Calculated properties

When Sc5IrAg4 intermetallic (space group P4/mmm, No. 123) is calculated with r2SCAN, the zz component of the Ir electric-field-gradient tensor in its principal axis system is -4.63 ×10²¹ V/m², the (Vxx − Vyy)/Vzz at the Ir site is 0.00, the size of the Ir NMR quadrupolar coupling CQ is 91.4 MHz and the highest-frequency Ir NQR line is 45.7 MHz. When Nb3Ir2In3 (space group P-62m) is calculated with r2SCAN, the zz component of the Ir electric-field-gradient tensor in its principal axis system is -3.10 ×10²¹ V/m² and the (Vxx − Vyy)/Vzz at the Ir site is 0.00. We ran r2SCAN on K2SrOsO5 (space group Immm) and found that its zz component of the Os electric-field-gradient tensor in its principal axis system is -5.00 ×10²¹ V/m², its (Vxx − Vyy)/Vzz at the Os site is 0.65, its size of the Os NMR quadrupolar coupling CQ is 104 MHz and its highest-frequency Os NQR line is 55.5 MHz. When Zr2PdPt (space group Amm2) is calculated with r2SCAN, the zz component of the Pt electric-field-gradient tensor in its principal axis system is 28.4 ×10²¹ V/m² and the (Vxx − Vyy)/Vzz at the Pt site is 0.38.